wurtzite AlN (P63mc), Hf on Al's site next to Li on Al's site, charge +1, spin 1, about Cs symmetry, nucleus: N with 4 Al at 1.87 to 1.90 Å, 2.91 Å from the atom with the most spin, mean of 2 alike
functional: r²SCAN on HSE06 geometries
quadrupole coupling eQVzz/h of ¹⁴N: 0.20 MHz
net spin on the atom (in its Voronoi cell): 0.053 electrons